## CrN₂ (P6₃/mmc)
r2SCAN results
lattice thermal conductivity in its best direction at 300 K by the Boltzmann equation in r2SCAN: 203.99 W/(m K)
rise in the lattice thermal conductivity in r2SCAN at 300 K with one isotope of each element: 7.1 %

## IrZnGa₂ (P4₂nm), temperature: 300
r2SCAN results
lattice thermal conductivity in its best direction at 300 K by the Boltzmann equation in r2SCAN: 4.14 W/(m K)
mean lattice thermal conductivity with one isotope of each element at 300 K by the Boltzmann equation in r2SCAN: 3.96 W/(m K)
share of the heat-carrying phonons' scattering that is by four-phonon collisions at 300 K by the Boltzmann equation in r2SCAN: 6.8 %
free path beyond which half of the heat is carried at 300 K by the Boltzmann equation in r2SCAN: 57.6 nm
lattice thermal conductivity along a at 300 K by the Boltzmann equation in r2SCAN: 4.14 W/(m K)
lattice thermal conductivity along b at 300 K by the Boltzmann equation in r2SCAN: 4.14 W/(m K)

## La3Ag3Bi4 (I-43d), temperature: 300
r2SCAN results
lattice thermal conductivity in its best direction at 300 K by the Boltzmann equation in r2SCAN: 1.45 W/(m K)
mean lattice thermal conductivity with one isotope of each element at 300 K by the Boltzmann equation in r2SCAN: 1.45 W/(m K)
share of the heat-carrying phonons' scattering that is by four-phonon collisions at 300 K by the Boltzmann equation in r2SCAN: 5.2 %
free path beyond which half of the heat is carried at 300 K by the Boltzmann equation in r2SCAN: 32.0 nm
lattice thermal conductivity along a at 300 K by the Boltzmann equation in r2SCAN: 1.45 W/(m K)
lattice thermal conductivity along b at 300 K by the Boltzmann equation in r2SCAN: 1.45 W/(m K)

## Sc₃AsSe₃ (Pm3̄m), temperature: 300
r2SCAN results
remark: without scattering by electrons
lattice thermal conductivity in its best direction at 300 K by the Boltzmann equation in r2SCAN: 8.92 W/(m K)
mean lattice thermal conductivity with one isotope of each element at 300 K by the Boltzmann equation in r2SCAN: 9.21 W/(m K)
lattice thermal conductivity along a at 300 K by the Boltzmann equation in r2SCAN: 8.92 W/(m K)
lattice thermal conductivity along b at 300 K by the Boltzmann equation in r2SCAN: 8.92 W/(m K)
lattice thermal conductivity along c at 300 K by the Boltzmann equation in r2SCAN: 8.92 W/(m K)

## Sr₆AuAl₇O₁₆ (I4̄2d), temperature: 300
r2SCAN results
lattice thermal conductivity in its best direction at 300 K by the Boltzmann equation in r2SCAN: 2.94 W/(m K)
mean lattice thermal conductivity with one isotope of each element at 300 K by the Boltzmann equation in r2SCAN: 2.76 W/(m K)
share of the heat-carrying phonons' scattering that is by four-phonon collisions at 300 K by the Boltzmann equation in r2SCAN: 12.9 %
free path beyond which half of the heat is carried at 300 K by the Boltzmann equation in r2SCAN: 52.8 nm
lattice thermal conductivity along a at 300 K by the Boltzmann equation in r2SCAN: 2.67 W/(m K)
lattice thermal conductivity along b at 300 K by the Boltzmann equation in r2SCAN: 2.67 W/(m K)

## CsRh₅S₈ (C2/m), temperature: 300
r2SCAN results
lattice thermal conductivity in its best direction at 300 K by the Boltzmann equation in r2SCAN: 5.64 W/(m K)
mean lattice thermal conductivity with one isotope of each element at 300 K by the Boltzmann equation in r2SCAN: 3.15 W/(m K)
share of the heat-carrying phonons' scattering that is by four-phonon collisions at 300 K by the Boltzmann equation in r2SCAN: 11.1 %
free path beyond which half of the heat is carried at 300 K by the Boltzmann equation in r2SCAN: 9.6 nm
lattice thermal conductivity along a at 300 K by the Boltzmann equation in r2SCAN: 2.00 W/(m K)
lattice thermal conductivity along b at 300 K by the Boltzmann equation in r2SCAN: 5.64 W/(m K)

## LiZr₂RhIrCuSn₂ (R3m), temperature: 300
r2SCAN+rVV10 results
lattice thermal conductivity in its best direction at 300 K by the Boltzmann equation in r2SCAN: 1.29 W/(m K)
mean lattice thermal conductivity with one isotope of each element at 300 K by the Boltzmann equation in r2SCAN: 1.28 W/(m K)
share of the heat-carrying phonons' scattering that is by four-phonon collisions at 300 K by the Boltzmann equation in r2SCAN: 26.0 %
free path beyond which half of the heat is carried at 300 K by the Boltzmann equation in r2SCAN: 8.8 nm
lattice thermal conductivity along a at 300 K by the Boltzmann equation in r2SCAN: 1.29 W/(m K)
lattice thermal conductivity along b at 300 K by the Boltzmann equation in r2SCAN: 1.29 W/(m K)

## LiIn3GaP3TeS (P2)
r2SCAN+rVV10 results
lattice thermal conductivity in its best direction at 300 K by the Boltzmann equation in r2SCAN: 11.89 W/(m K)